Calculated properties

MgRh4ZnGa2 [P4/mmm] / PBEsol+DMFT / largest lasting moment of a d shell in the paramagnet 0.042 μB / largest instantaneous moment of a d shell 1.107 μB / mass enhancement of the quasiparticles 1.112
Ti2FeCoSb2 [R3m], (11-20) surface, 8.2 Å film / PBEsol+DMFT / largest lasting moment of a d shell in the paramagnet 1.411 μB / largest instantaneous moment of a d shell 2.081 μB / mass enhancement of the quasiparticles 2.054
CrPt7 [Fm-3m], Fe substituting for Cr, 1 in 4 / PBEsol+DMFT / largest lasting moment of a d shell in the paramagnet 4.050 μB / largest instantaneous moment of a d shell 4.183 μB
MgCoGe [P4/nmm] / PBEsol+DMFT / largest lasting moment of a d shell in the paramagnet 0.162 μB / largest instantaneous moment of a d shell 1.371 μB